First-principles data

amorphous InGaZnO4 quenched at 3 K/ps, In atom (bonded to 6 O; 3.58 Å from the defect) at an O vacancy holding one H (charge -1; as H on metal; the missing O was bonded to 2 Ga and 2 Zn; nearest metals Ga at 1.6 Å, Zn at 1.7 Å, Zn at 2.0 Å, Ga at 2.5 Å and Zn at 3.4 Å) by HSE06 on r2SCAN geometries (remark: such values missed their lab check, which had only other elements; a learned potential made the glass; it may ionize in a larger cell; metals trap two of the electrons, and in HSE06 such forms are almost never as stable as charge +1) → quadrupole coupling C_Q of ¹¹⁵In 160 MHz
hafnon (HfSiO4), Si–Si defect pair (SiHf–SiHf), charge +2, spin 1, about C1 symmetry, nucleus: Hf with 8 O at 2.08 to 2.33 Å, 4.01 Å from the atom with the most spin by PBEsol on HSE06 geometries → net spin on the atom (in its Voronoi cell) -0.009 electrons
ZB GaN containing 12.5% beryllium and 12.5% germanium (cation basis), zero pressure, one Ga36Be6Ge6N48 SQS by r2SCAN+rVV10 → volume per cation site 21.59 Å³
WSi2 [I4/mmm, no. 139], Ga_i migration by optB86b-vdW on r2SCAN geometries (remark: not checked against measurements; a lower, disordered structure isn't counted) → migration barrier (within the (001) plane) 0.46 eV, migration barrier (in all three dimensions) 2.76 eV
diamond-cubic Ge [Fd-3m, no. 227], S-vacancy complex (SGe–VGe), at the measured lattice, charge +1, spin 1/2, about Cs symmetry, nucleus: Ge with 4 Ge at 2.44 to 2.48 Å, 2.48 Å from the atom with the most spin, mean of 2 alike by DD-PBE0 on HSE06 geometries (remark: probably depends on the cell's size; sensitive to the k-mesh) → net spin on the atom (in its Voronoi cell) 0.042 electrons
hydroxylated α-cristobalite SiO2(101) (single silanols, 4.9 OH/nm²), band of the O-H stretch of weakly hydrogen-bonded OH bonded to Si (the lower in wavenumber of 2 such; 2 modes per cell) at the reacting site before the step Mo(CO)6 → Mo(CO)5* + CO, computational cell 1.6 nm² in area by DFT-PBEsol (remark: such values missed their lab check in r2SCAN+rVV10) → harmonic wavenumber (intensity-weighted mean) 3492 cm-1
wurtzite AlN [P63mc], Mg on Al's site next to Mg on Al's site, in its lowest form at each charge by DFT-r2SCAN (remark: not checked against measurements) → lowest principal value of the elastic dipole (positive if it expands the crystal) (charge +1, Fermi level at the valence band top) 11.0 eV, middle principal value of the elastic dipole (positive if it expands the crystal) (charge +1, Fermi level at the valence band top) 13.4 eV, highest principal value of the elastic dipole (positive if it expands the crystal) (charge +1, Fermi level at the valence band top) 15.7 eV
gas-phase dissociative electron attachment e⁻ + Pt(OH)(hfac) → Pt(OH)⁻ + hfac, hfac: hexafluoroacetylacetonato by r2SCAN-D4//ωB97X-D3(BJ) (remark: not checked against measurements) → thermochemical threshold energy at 0 K 1.96 eV
aminated monoclinic HfO2(001) with 3.8 bridging NH2 and 3.8 bridging OH per nm², band of the Mo-N stretch of NH bonded to two Hf and Mo (mixed with the skeletal bend at Hf bonded to N and five O; one mode per cell) at the reacting site after the step N-H* + MoO2Cl2 → N-MoO2Cl* + HCl, computational cell 1.1 nm² in area by DFT-PBEsol (remark: not checked against measurements; the product may have lower forms) → infrared intensity (per cell, field normal to the surface) 37 km/mol
first transition state in the aqueous cleavage of the Si-O bond of SiF3-OSn(OH)3 (a cluster model of a silicate of Sn) by acid hydrolysis with H3O⁺, 3 further explicit waters, etchant at 1 mol/L, associative path; at this point: Si-O forms and H transfer by ωB97M-V/SMD//B3LYP-D4 → Si-O Wiberg bond order (bond to the leaving group) 0.76, intrinsic atomic orbital charge on the central Si 2.01 e, intrinsic atomic orbital charge on the leaving O -1.03 e, Si-O Wiberg bond order (forming bond) 0.45
capacitor at V = 0 (film: wurtzite Zn0.67Mg0.33O (0001), both electrodes: IrAl (001) with Ir termination), 8-cation-layer monodomain film, minority cations ordered in zigzag chains, sharp interfaces, CsCl-structure IrAl electrodes strained to the film lattice by r2SCAN+rVV10 (remark: not checked against measurements; the electrode is strained by up to 6.2%; a band edge is near the Fermi level in r2SCAN+rVV10, so carriers may spill into the film) → out-of-plane polarization in the film's middle as a share of the bulk's 102 %
reaction Al(dmap)(CH3)2* → Al(CH3)2* + dmap* on Al/Cu-terminated θ-CuAl2(101), dmap: 1-dimethylamino-2-propoxide by r2SCAN+rVV10//rev-vdW-DF2 (remark: the same calculation in rev-vdW-DF2 missed its lab check; DFT didn't follow the whole path) → activation barrier from the adsorbed reactant 0.92 eV, energy of the transition state relative to the gas-phase reactant -0.76 eV
amorphous gallium zinc oxide with an atomic Ga:Zn ratio of 5:1, O atom (neighbours Ga at 1.84 Å (which has 4 O), Ga at 1.84 Å (4 O), Zn at 2.06 Å (4 O); 2.35 Å from the defect) at an O vacancy (charge +2; the missing O was bonded to 3 Ga and 1 Zn; nearest metals Zn at 2.3 Å, Ga at 2.4 Å, Ga at 2.5 Å, Ga at 2.6 Å and Ga at 3.2 Å) by r2SCAN ΔSCF (remark: not checked against measurements; a learned potential made the glass; includes a lasting rearrangement of the glass; without the cell's charged background, about 0.2 eV higher per unit of positive charge) → core-level O 1s binding-energy shift (relative to its element's mean in the defect-free film) 0.25 eV
molybdenum diffusion along the (20-21)[1-210] symmetric tilt grain boundary in hexagonal close-packed ruthenium by DFT-r2SCAN (remark: this method missed its lab check) → energy of the substitutional Mo above the most stable state of Mo there 0.00 eV, energy of the pair of substitutional Mo and a vacancy on Ru sites above the most stable state of Mo there 1.75 eV
amorphous indium gallium oxide with an atomic In:Ga ratio of 1:1, O atom (bonded to 1 In and 2 Ga at 1.79 to 2.18 Å), quenched sample no. 5, free of defects by LAK on r2SCAN geometries (remark: such values missed their lab check; a learned potential made the glass) → quadrupole coupling C_Q of ¹⁷O 4.72 MHz
clean iridium (111) surface, ordered monolayer of the phosphonic acid C11H25O3P (R-PO(OH)2 → RPO3H* + ½ H2, R = undecyl), grafting density 3.93 molecules/nm², 1 per simulation cell by rev-vdW-DF2 (remark: this kind of calculation missed its lab check; such tilts were far too large) → tilt of the tails from the surface normal 47 degrees
HfZrO4 [Pc, no. 7], La–Ti defect pair (LaZr–TiHf), alloy with ordered site occupancies, energetically preferred defect structure taken separately for each charge by DD-r2SCAN (remark: not checked against measurements) → relaxation volume (charge -2, Fermi level at the valence band top) 13.3 Å³, relaxation volume (charge -2, Fermi level at the conduction band bottom) 9.0 Å³
GaAs [F-43m, no. 216], carbon replacing gallium at the arsenic core of the Lomer edge dislocation, Burgers vector 1/2⟨110⟩, line along ⟨110⟩, glide plane (001), core structure: 5/7 ring, one defect per 16.0 Å of line by DFT-r2SCAN (remark: this method missed its lab check in Si; includes the potential of a charged line, which depends on the cell; the crystal between the cell's cores is strongly sheared) → binding energy to the dislocation (positive if they attract, Fermi level 0.24 eV above the valence band) 1.14 eV, binding energy to the dislocation (positive if they attract, Fermi level 0.37 eV above the valence band) 1.14 eV
solid Er(C9H15O2)3(bipy) (C9H15O2 has SMILES CC(C)C(=O)C=C([O-])C(C)C), molecular crystal, SG P-1, 4 f.u./primitive cell by rev-vdW-DF2 → mean Er-O bond length 2.296 Å, mean Er-N bond length 2.545 Å, shortest intermolecular O-H contact 2.33 Å, shortest intermolecular C-H contact 2.63 Å, shortest intermolecular H-H contact 2.15 Å, shortest intermolecular Er-C contact 4.20 Å
wz-ZnO with Y and compensating vacancies on 4.17% and 2.08% of the cation lattice sites, respectively, zero pressure, one Zn45Y2O48 SQS by DFT (LDA) (remark: not checked against measurements) → electromechanical coupling kt² 8.6 %
wurtzite GaN, Li–S defect pair (LiGa–SN), total spin moment of 1 μB in the 0 charge state and 0 μB in the -1 charge state by DFT-HSE06 (remark: such barriers missed their lab check, and real ones can be far lower) → classical capture barrier from the configuration-coordinate curves (electron capture at charge 0) 0.91 eV
otherwise H-covered 3C-SiC(001)-2×1, reaction CH3* + H* → CH4(g) (recombinative desorption) at the two atoms of one dimer (Si-CH3 and Si-H), 1.52 nm² cell by transition-state theory on r2SCAN+rVV10 (remark: this method missed its lab check on barriers; a higher saddle may lie on the way; other bonds change too) → log10 of the rate constant of crossing the barrier in s⁻¹ (1100 °C) 1.2, log10 of the rate constant of crossing the barrier in s⁻¹ (1350 °C) 3.2, log10 of the rate constant of crossing the barrier in s⁻¹ (1600 °C) 4.7
conversion of adsorbed C5H4Et and one O adatom into the adsorbates cyclo[C(CHCH3)CHCHCHCH] and OH on Rh(100) by rev-vdW-DF2 (remark: a lower path, on which other bonds change too, may exist) → C-H distance in the transition state (breaking bond) 1.35 Å, H-O distance in the transition state (forming bond) 1.20 Å, magnitude of the transition state's imaginary frequency (rigid slab) 1082 cm-1, net Bader charge on the adsorbate in the transition state -0.71 e, zero-point correction to the forward barrier -0.12 eV
amorphous In-Ga-Zn-O (In:Ga:Zn = 1:3:2), Ga atom (bonded to 4 O at 1.82 to 1.89 Å) (the higher in coupling of 2 such), quenched sample no. 8, free of defects by LAK on r2SCAN geometries (remark: such values missed their lab check; a learned potential made the glass) → quadrupole coupling C_Q of ⁷¹Ga 14.9 MHz
interfacial F at coincident Ru(0001)/3C-SiC(111) (Si-terminated), area per solute 0.76 nm², supercell with 4:3 surface cells, rotation angle 30°, in-plane strains in SiC of 1.4% and 1.4% by RPBE (remark: the same calculation in r2SCAN missed its lab check; an idealized interface, with no sites tried inside the SiC) → Rice-Wang change in the work of separation per solute atom (negative if embrittling) (solute on the Ru fracture surface) -2.05 eV
OsAl [Pm-3m, no. 221], self-supporting film (orientation (110), thickness 0.42 nm), conduction along [1-10] at 300 K, 2 atomic planes thick by PBEsol on rescaled r2SCAN geometries (remark: not checked against measurements) → ballistic conductance per width (Fermi level shifted by -0.2 eV) 6.98 G₀/nm, ballistic conductance per width (Fermi level shifted by -0.1 eV) 7.03 G₀/nm, ballistic conductance per width (Fermi level shifted by +0.1 eV) 7.35 G₀/nm, ballistic conductance per width (Fermi level shifted by +0.2 eV) 7.30 G₀/nm
amorphous Al2SiO5, reaction Si-O + HCl → Si-Cl + H-O of one molecule with one Si-O bond, at one 1.57 Å bond picked for a low transition state, with the attacked Si bonded to 4 O, and the leaving O to 1 Si and 1 Al at an angle of 134° to the bond, at the transition state by r2SCAN+rVV10 (remark: a learned potential made the glass; the attacked bond doesn't fully break) → imaginary wavenumber with the rest of the glass held still 127 cm-1, distance from the attacked Si to the leaving O 1.70 Å, distance from the attacked Si to the molecule's Cl 2.62 Å, distance from the molecule's Cl to the transferred H 1.86 Å, distance from the leaving O to the transferred H 1.03 Å
amorphous In-Ga-Zn-O (In:Ga:Zn = 4:1:1), O atom (bonded to 1 In and 2 Zn; 3.76 Å from the defect) at an O vacancy holding one H (charge +1; as H on metal; the missing O was bonded to 3 In and 1 Zn; nearest metals In at 2.2 Å, In at 2.3 Å, Zn at 2.5 Å, In at 2.6 Å and Ga at 3.3 Å) by DFT-r2SCAN (remark: not checked against measurements; a learned potential made the glass; without the cell's charged background, about 0.2 eV higher per unit of positive charge; with the core hole its sign may differ) → initial-state O 1s binding-energy shift (relative to its element's mean in the defect-free film) -0.46 eV, initial-state O 1s binding-energy shift (relative to the same atom without the defect) 0.28 eV
c-Si, Se–Sn defect pair (SeSi–SnSi), energetically preferred configuration in each charge state by DFT-HSE06 → lowest principal value of the elastic dipole (positive if it expands the crystal) (charge +2, Fermi level at the valence band top) 9.7 eV, middle principal value of the elastic dipole (positive if it expands the crystal) (charge +2, Fermi level at the valence band top) 10.6 eV, highest principal value of the elastic dipole (positive if it expands the crystal) (charge +2, Fermi level at the valence band top) 10.6 eV
Ag solute at a symmetric Σ11 (332)/[1-10] tilt boundary in BCC Mo, replacing Mo, 1.07 solute atoms per nm² by r2SCAN + Landauer transport (remark: this method missed its lab check on pure metals' clean boundaries; may not be converged) → specific resistance added to the clean boundary's -0.055 fΩ m², specific resistance 0.860 fΩ m², mean electron reflection probability 50.9 %, Landauer conductance per area 0.5917 ×10¹⁵ S/m²
amorphous indium zinc oxide with an atomic In:Zn ratio of 2:1, In atom (bonded to 6 O; 3.02 Å from the defect) at interstitial H (charge +1; as a hydroxyl; nearest metals In at 2.6 Å, In at 2.7 Å, In at 2.8 Å, In at 2.9 Å and In at 3.0 Å) by HSE06 on r2SCAN geometries (remark: such values missed their lab check, which had only other elements; a learned potential made the glass) → quadrupole coupling C_Q of ¹¹⁵In 135 MHz
the gas-phase dissociative ionization e⁻ + PdCp2 → PdCp + Cp⁺ + 2 e⁻ by r2SCAN-D4//ωB97X-D3(BJ) (remark: not checked against measurements; a ground state's spin is unsure; a structure keeps a stray imaginary mode) → thermochemical threshold energy at 0 K 10.91 eV